Task: estimate the r2SCAN+rVV10 result for the ligand transfer O* + Htfac → O-H* + tfac* (tfac = trifluoroacetylacetonate), which hands tfac to a top Hf atom (originally bonded to 5 O) on pristine amorphous HfO₂ surface (periodic surface cell, 1.19 nm² in area) (remark: not checked against measurements; a higher saddle may lie on the way; no saddle was found; one patch of a glass that a learned potential made; the barrier from the intact adsorbed state is unknown).
Answer: activation energy referenced to the starting configuration of the path 0.00 eV